DFT results

crystal  symmetry  method  formation energy referenced to the Pnma phases of Y2O3 and La2O3 [meV atom⁻¹]
LaYO3  Pmn21  r2SCAN  37.34